Simulation summary

Compound, Symmetry, System, Theory, Remark, Result
Re, P6_3/mmc, substitutional In (In(Re)), RPBE on r2SCAN geometries, not checked against measurements, solution energy (against bulk In) 1.83 eV
wet-etch step in which aqueous HF2⁻ breaks the Ti-O bond of the TiO2 cluster model Ti(OH)3-OTi(OH)3, -, "with 1 additional explicit H₂O, etchant 1 mol/L, path beginning with the incoming ligand binding to the metal", LC-ωPBE-D3(BJ)/SMD//B3LYP-D4, "this method missed its lab check; includes the metal's uptake of water; the metal may hold too few waters; with so few waters the separated reactants lie too high, so the etchant seems too reactive; forms with a further bridge, which can be much lower, were left out", Gibbs energy of the product complex relative to the separated reactants (25 °C) -23.5 kJ/mol
La2Si2O7 with an amorphous structure, -, "one triplet O2 molecule, deepest energy well in a single cell, centered 2.32 Å from the closest atom of the undisturbed matrix, with a closest O–O contact of 2.76 Å", r2SCAN on r2SCAN+rVV10 geometries, not checked against measurements; a learned potential made the glass; bonds of the glass change; the search can miss sites where the gas takes an electron or reacts, "solution energy (from the free gas, negative if bound) 0.41 eV"
a-InGaZnO (In:Ga:Zn = 3:1:2), -, "O atom (bonded to 3 In and 1 Zn; to 2 In and 2 Zn without the defect; 2.78 Å from the defect) at two interstitial H from a split H2 (charge 0; as one H on metal and a hydroxyl; the metals nearest to either H are Zn at 1.6 Å, Zn at 1.9 Å, Ga at 2.3 Å, Zn at 2.5 Å and In at 2.7 Å)", LAK on r2SCAN geometries, "such values missed their lab check; a learned potential made the glass; includes a lasting rearrangement of the glass; the sign means little, as η is near 1", quadrupole coupling C_Q of ¹⁷O 1.63 MHz
amorphous In-Ga-Zn oxide (In:Ga:Zn = 2:3:1), -, "Zn atom (bonded to 4 O; 2.63 Å from the defect) at interstitial H (charge +1; as a hydroxyl; nearest metals Ga at 2.6 Å, Zn at 2.6 Å, In at 2.7 Å, In at 2.7 Å and In at 2.7 Å)", LAK on r2SCAN geometries, "such values missed their lab check; a learned potential made the glass; the structure isn't a minimum in HSE06; includes a lasting rearrangement of the glass; the sign means little, as η is near 1", quadrupole coupling C_Q of ⁶⁷Zn -34.2 MHz
"hydroxylated α-Al2O3(0001), with 15.3 bridging OH per nm²", -, "reaction O-H* + Ta(NtBu)(NMe2)3 → O-Ta(NtBu)(NMe2)2* + HNMe2 (first ligand exchange), 1.37 nm² cell", r2SCAN+rVV10, other bonds change too, length of the new Ta-O bond in the product 1.93 Å
amorphous In-Zn-O with In:Zn = 5:1, -, "O atom (neighbours In at 2.14 Å (which has 6 O), In at 2.16 Å (5 O), In at 2.16 Å (6 O), In at 2.32 Å (6 O)), undefected host, quenched structure no. 1, broadening width 1 eV, energies corrected to reproduce the experimental peak in ZnO", r2SCAN with a full core hole, such values missed their lab check; a learned potential made the glass, onset of the O K-edge absorption (where the cross-section reaches 0.25 Mb) 531.52 eV; centroid of the O K-edge absorption (over 528 to 548 eV) 538.26 eV; peak energy of the O K-edge absorption (1st of 4 peaks) 533.2 eV; peak energy of the O K-edge absorption (2nd of 4 peaks) 537.0 eV; peak energy of the O K-edge absorption (3rd of 4 peaks) 539.0 eV; peak energy of the O K-edge absorption (4th of 4 peaks) 544.2 eV
"NO adsorbate on chlorinated P2_1/c HfO2(-111), 2.3 terminal and 6.9 bridging Cl nm⁻²", -, "molecular adsorbate, areal density 0.76 nm⁻²", r2SCAN+rVV10, -, deformation energy of the surface 0.01 eV; deformation energy of the adsorbate 0.00 eV; interaction energy of the deformed adsorbate and surface -0.20 eV; nonlocal dispersion term of the adsorption energy -0.10 eV; zero-point energy change on adsorption 0.02 eV; highest harmonic wavenumber of the adsorbate 1941 cm-1